DFT results

According to r²SCAN, monoclinic Ba2Sn3O8 (C2/m) has a calculated band gap of 2.85 eV.
According to PBEsol+SOC, a N substitutional on O in cubic Ba2UNiO6 (Fm-3m) (substituted fraction x = 1/18) has a cell spin magnetic moment of 5.011 μB, a maximum local spin moment of 1.443 μB and a largest single-atom μ_orb (magnitude) of 0.194 μB.
According to r²SCAN, a film, in (110) orientation, of B4CO4 (slab thickness of about 12 Å, indexed in the ordered cell, O atoms nearest the surface replaced with Se) has a VBM depth below vacuum of 5.56 eV.
At the PBEsol+D3 level, rhombohedral As3Se2SCl3 (R3) shows an atomic volume of 22.2 A^3/atom.
According to SevenNet-0 (machine-learned potential), the (100) face of tetragonal NiBi4 (P4/nbm) (13.0 Å thin film) has a surface energy per unit area of 0.29 J/m².
According to HSE, a neutral As vacancy in AsNbO4 (P21) (24-atom cell) has a calculated largest gap near E_F of 1.991 eV, a calculated energy gap between occupied and unoccupied states of 1.907 eV, a cell spin magnetic moment of 1 μB and a maximum local spin moment of 0.174 μB.
According to HSE, a neutral Rh vacancy defect in trigonal Ru2RhAl3 (P-3m1) (cell size N_atoms = 36) has a density of states N(E) averaged over approximately E_F ± 0.4 eV of 0.281 states/eV per atom.
At the r²SCAN level, the neutral H interstitial in trigonal CsNaPbF6 (P312) (cell size N_atoms = 27) (remark: doubtful) shows a calculated largest gap near E_F of 2.865 eV.
At the GGA-PBEsol level, ScTi3Co8 (R3m) shows an atomic volume of 12.0 A^3/atom.
According to r²SCAN, orthorhombic Ti3CoSi2 (Pnnm) has a density of states N(E) averaged over approximately E_F ± 0.4 eV of 0.721 states/eV per atom.
According to SevenNet-l3i5 (machine-learned potential), monoclinic ScNb2O6 (P21/c) (remark: without LO-TO splitting) has an ω_max(Γ) of 662 cm-1.
At the HSE level, triclinic Ca4TiN4 (P-1) shows a calculated largest gap near E_F of 2.489 eV and a calculated energy gap between occupied and unoccupied states of 2.489 eV.